First-principles data

Formula  Symmetry  Theory  Remark  Result
LiGa4VO8  C2/m  r2SCAN+U  -  largest atomic moment 1.54 μB; magnetisation 0.00 T; lead of parallel spins over the best other order -3 meV per magnetic atom
Al2CrS4  I4/m  r2SCAN+rVV10  -  largest atomic moment 3.45 μB; magnetisation 0.00 T; lead of parallel spins over the best other order -4 meV per magnetic atom
Pt3VO8  P2/m  r2SCAN  -  largest atomic moment 0.81 μB; magnetisation 0.00 T; lead of parallel spins over the best other order -18 meV per magnetic atom
Li3CrF6  P-4n2  r2SCAN+U  the magnetic order is undecided  largest atomic moment 2.42 μB; magnetisation 0.36 T; lead of parallel spins over the best other order 0.0 meV per magnetic atom
Li3GdF6  P4/nmm  r2SCAN+rVV10  the magnetic order is undecided  largest atomic moment 6.83 μB; magnetisation 0.80 T; lead of parallel spins over the best other order 0.0 meV per magnetic atom
RbBiMgMnO6  P312  r2SCAN+rVV10  -  largest atomic moment 2.54 μB; magnetisation 0.00 T; lead of parallel spins over the best other order -21 meV per magnetic atom
CrNbVO6  Pc  HSE06  -  largest atomic moment 2.42 μB; magnetisation 0.49 T; lead of parallel spins over the best other order 3 meV per magnetic atom
Ca2MnRuGe2  P4/nmm  r2SCAN  -  largest atomic moment 3.94 μB; magnetisation 0.00 T; size of the spin polarisation at Fermi level 0.0 %; lead of parallel spins over the best other order -317 meV per magnetic atom
CsV2HS2  P4/mmm  r2SCAN+rVV10  -  largest atomic moment 1.65 μB; magnetisation 0.00 T; lead of parallel spins over the best other order -406 meV per magnetic atom
ThMn2Co3  P6/mmm  r2SCAN  -  largest atomic moment 3.17 μB; magnetisation 1.33 T; size of the spin polarisation at Fermi level 66 %; lead of parallel spins over the best other order 54 meV per magnetic atom
NaMn3O6  C2/m  PBE  -  largest atomic moment 2.23 μB; magnetisation 0.77 T; size of the spin polarisation at Fermi level 100 %; lead of parallel spins over the best other order 0.0 meV per magnetic atom
Li6PdBr8  Fm-3m  r2SCAN  -  largest atomic moment 1.15 μB; magnetisation 0.00 T; lead of parallel spins over the best other order -27 meV per magnetic atom